BiSbS₂Te (P2/m) was studied in PBE+D3(BJ), where its me* equals 0.21 m_e. Ge₃As₄ (P-43m) was studied in PBE+D3(BJ), where its heat of formation equals 0.02 eV per atom. Within PBE, Fe substituting for Ru in a sheet of RuOCl2 (under -1% of biaxial strain in its plane, 25% Fe) (remark: doubtful: the k-mesh, or the interpolation on it, may be too coarse) is found to have a vacuum work function of 6.23 eV. Within r2SCAN+rVV10, a (0001)-oriented surface of heazlewoodite (Ni₃S₂) (9.3 Å film) (remark: doubtful: it includes the strain energy of another functional's geometry) is found to have a surface energy σ of 1.69 J m-2.